We ran RPBE on rescaled r2SCAN geometries on cleavage through a sheet of Hf on Al sites in the (111) plane of Al (space group Fm-3m) (3.63 Hf per nm² or 1 per 4 primitive cells of the plane, neutral cell, cut between atomic planes 2.30 Å apart) (remark: not checked against measurements) and found that its relaxed work of separation W_sep (both surfaces combined) is 1.694 J m⁻².
When cleavage through a sheet of Sb on Cu sites in the (111) plane of Cu (space group Fm-3m) (4.52 Sb per nm² or 1 per 4 primitive cells of the plane, neutral cell, cut between atomic planes 2.06 Å apart) is calculated with DFT-r2SCAN (remark: not checked against measurements), the relaxed work of separation W_sep (both surfaces combined) is 1.627 J m⁻².
We ran r2SCAN+rVV10 on r2SCAN geometries on (111) cleavage of Ru (space group No. 225) (bulk interplanar distance at the cut d = 2.19 Å) (remark: not checked against measurements) and found that its relaxed cleavage energy (sum over both faces, 1×1 cell) is 5.92 J m⁻², its unrelaxed cleavage energy (total for both faces) is 6.17 J m⁻² and its maximum traction under rigid separation (estimated at the r2SCAN peak-traction opening) is 41.0 GPa.
We ran DFT-r2SCAN on (101) cleavage of In (space group No. 139) (body-centred tetragonal structure, cut between atomic planes 2.72 Å apart) (remark: not checked against measurements; in r2SCAN the structure is unstable, or nearly so, even before it's strained) and found that its relaxed cleavage energy (sum over both faces, 1×1 cell) is 0.719 J m⁻², its unrelaxed cleavage energy (total for both faces) is 0.719 J m⁻², its σ_max of the rigid traction–separation curve is 4.25 GPa, its opening δ at σ_max is 0.6 Å and its rigid separation energy per cut bond is 0.14 eV.
We ran RPBE on rescaled r2SCAN geometries on (110) cleavage of Al3 Ti1 (space group No. 139) (D022 structure, cut between atomic planes 1.35 Å apart, with Al outermost on one side and Ti and Al on the other) (remark: not checked against measurements; may be of another magnetic state; may depend on the slab's thickness) and found that its relaxed cleavage energy (sum over both faces, 1×1 cell) is 2.94 J m⁻².
We ran PBEsol on rescaled r2SCAN geometries on (100) cleavage of Al1 Ir1 (space group No. 221) (stepped cleavage surface, 4.23 Å × 4.23 Å surface cell) (remark: not checked against measurements) and found that its relaxed W_sep (two-surface total, lowest-energy r2SCAN geometry found) is 5.07 J m⁻².
When (110) cleavage of C1 Nb1 (space group No. 225) (stepped cleavage surface, 4.48 Å × 6.34 Å surface cell) is calculated with DFT-r2SCAN (remark: not checked against measurements; may depend on the slab's thickness; r2SCAN probably overstates the clean faces' magnetism), the relaxed W_sep (two-surface total, lowest-energy r2SCAN geometry found) is 4.69 J m⁻².
When (111) cleavage of N1 Ti1 (space group No. 225) (separated into stepped faces in a 5.98 Å by 5.98 Å, 60° simulation cell) is calculated with DFT-r2SCAN (remark: not checked against measurements; r2SCAN probably overstates the clean faces' magnetism), the relaxed W_sep (two-surface total, lowest-energy r2SCAN geometry found) is 5.67 J m⁻².